First-principles data

At the MS0 level, LuIn2GaN4 (space group P3m1) shows a me* of 0.12 m0.
According to DFT-PBEsol, Cd2Zn3Te5 (space group I-4m2) has a me* of 0.07 m0.
At the AM05+U level, MgCd2ZnO4 (space group R3m) (remark: doubtful: the gap is so narrow that the bands may be inverted) shows a me* of 0.12 m0.
At the DFT (LDA) level, Au2Al2SSe3 (space group C2) shows a me* of 0.31 m0.